Calculated properties

monoclinic gallia, V_O–N_O pair, charge 0, spin 1/2, on the O site with 3 Ga at a mean 1.91 Å and the O site with 4 Ga at a mean 2.01 Å, about Cs symmetry, nucleus: Ga with 3 O at 1.85 to 1.88 Å, with the most spin | r2SCAN on HSE06 geometries (remark: this charge is never the stable one; the isotropic part lacks core polarization; in a test radical the isotropic part was over 25% off the all-electron value) | A_iso(⁶⁹Ga) 2571 MHz | dipolar hyperfine coupling T(⁶⁹Ga) (A∥ = A_iso + 2T) 77.8 MHz
gallium(III) nitride, Sb_N, charge +2, spin 1, about C1 symmetry, nucleus: Ga with 3 N at 1.91 Å and 1 Sb at 2.55 Å, 2.55 Å from the atom with the most spin | DD-PBE0 on HSE06 geometries (remark: the ground state is unsure; the isotropic part lacks core polarization) | A_iso(⁶⁹Ga) -81.2 MHz | dipolar hyperfine coupling T(⁶⁹Ga) (A∥ = A_iso + 2T) 12.9 MHz
gallium(III) phosphide, V_Ga, charge -1, spin 1, about C3v symmetry, nucleus: Ga with 4 P at 2.36 to 2.39 Å, 2.36 Å from the atom with the most spin, mean of 6 alike | PBEsol on HSE06 geometries (remark: the isotropic part lacks core polarization) | A_iso(⁶⁹Ga) -2.67 MHz | dipolar hyperfine coupling T(⁶⁹Ga) (A∥ = A_iso + 2T) 2.68 MHz
indium gallium zinc oxide [P2/m, No. 10], Mn_Ga, Ga and Zn ordered in rows, charge +2, spin 1, about Cs symmetry, nucleus: Ga with 5 O at 1.85 to 2.09 Å, 3.35 Å from the atom with the most spin, mean of 2 alike | HSE06 (remark: the isotropic part lacks core polarization) | A_iso(⁶⁹Ga) 13.2 MHz | dipolar hyperfine coupling T(⁶⁹Ga) (A∥ = A_iso + 2T) 0.54 MHz
zinc(II) oxide, V_Zn–Ga_Zn pair, charge 0, spin 1/2, about C1 symmetry, nucleus: Ga with 4 O at 1.80 to 1.90 Å, part of the defect, 4.77 Å from the atom with the most spin | HSE06 (remark: the isotropic part lacks core polarization) | A_iso(⁶⁹Ga) -0.76 MHz | dipolar hyperfine coupling T(⁶⁹Ga) (A∥ = A_iso + 2T) 0.15 MHz
gallium(III) arsenide, V_As, charge +2, spin 1/2, about C3v symmetry, nucleus: Ga with 4 As at 2.45 to 2.48 Å, 3.82 Å from the atom with the most spin, mean of 3 alike | HSE06 (remark: this charge is never the stable one; the isotropic part lacks core polarization) | A_iso(⁶⁹Ga) 18.8 MHz | dipolar hyperfine coupling T(⁶⁹Ga) (A∥ = A_iso + 2T) 1.64 MHz